{"compound": "the reaction MoHCp(CO)3* → MoH(CO)3* + (Cp)* on Mo(110) precovered with 9.1 NH per nm²", "system": "1.75 nm² cell", "method": "harmonic transition-state theory on optB88-vdW//rev-vdW-DF2", "remark": "the same calculation in rev-vdW-DF2 missed its lab check on clean surfaces' barriers; the layer has a lower arrangement that the search missed; the barrier may be far too high, as the path may not begin at the reactant's lowest pose; only an estimate, as no saddle converged; may be too fast, as any rise to the separated fragments isn't counted", "log10 of the reaction probability per collision from the gas (300 °C, if the layer doesn't block it)": 0.0}
{"compound": "SiH₄* → SiH₃* + H* step on ruthenium(0001) carrying 3.1 preadsorbed N,N'-dimethylacetamidinate (Me-amd) ligands per nm²", "system": "1.59 nm² cell, Me-amd: N,N'-dimethylacetamidinate", "method": "harmonic transition-state theory on optB88-vdW//rev-vdW-DF2", "remark": "the same calculation in rev-vdW-DF2 missed its lab check on clean surfaces' barriers; any barrier to entering the layer is left out", "log10 of the reaction probability per collision from the gas (300 °C, if the layer doesn't block it)": 0.0}
{"compound": "bond-breaking step RhH(CO)₄* → Rh(CO)₄* + hydrogen adatom on rhodium (111) with a preadsorbed CO density of 7.9 nm⁻²", "system": "1.01 nm² cell", "method": "harmonic transition-state theory on rev-vdW-DF2", "remark": "this method missed its lab check on clean surfaces' barriers; only an estimate, as no saddle converged; may be too fast, as any rise to the separated fragments isn't counted", "log10 of the reaction probability per collision from the gas (300 °C, if the layer doesn't block it)": 0.0}